r²SCAN+rVV10 on rescaled r²SCAN geometries run on Au (Fm-3m), interstitial Cl, under 1 bar of Cl2, if no compound forms (remark: not checked against measurements; the small cell strains the interstitial, raising its energy) finished: base-10 logarithm of the solid solubility of chlorine at 100 °C in atoms per matrix atom = -45.0, base-10 logarithm of the solid solubility of chlorine at 400 °C in atoms per matrix atom = -26.9, base-10 logarithm of the solid solubility of chlorine at 800 °C in atoms per matrix atom = -18.4
PBEsol on rescaled r²SCAN geometries run on V2AlC (P63/mmc), interstitial Cl, under 1 bar each of HCl and H2, if no compound forms (remark: not checked against measurements) finished: base-10 logarithm of the solid solubility of chlorine at 100 °C in atoms per matrix atom = -59.0, base-10 logarithm of the solid solubility of chlorine at 400 °C in atoms per matrix atom = -35.4, base-10 logarithm of the solid solubility of chlorine at 800 °C in atoms per matrix atom = -24.3
RPBE on rescaled r²SCAN geometries run on TiAlN2 (No. 141), Cl interstitial, Cl kicks out one N and occupies its site, Cl2 partial pressure of 1 bar, neglecting compound formation (remark: not checked against measurements; the small cell strains the interstitial, raising its energy) finished: base-10 logarithm of the solid solubility of chlorine at 100 °C in atoms per matrix atom = -103.1, base-10 logarithm of the solid solubility of chlorine at 400 °C in atoms per matrix atom = -59.2, base-10 logarithm of the solid solubility of chlorine at 800 °C in atoms per matrix atom = -38.8
PBEsol on rescaled r²SCAN geometries run on RuTi (No. 221), Cl interstitial, HCl and H2 partial pressures of 1 bar each, compound formation neglected (remark: not checked against measurements) finished: base-10 logarithm of the solid solubility of chlorine at 100 °C in atoms per matrix atom = -82.7, base-10 logarithm of the solid solubility of chlorine at 400 °C in atoms per matrix atom = -48.2, base-10 logarithm of the solid solubility of chlorine at 800 °C in atoms per matrix atom = -32.1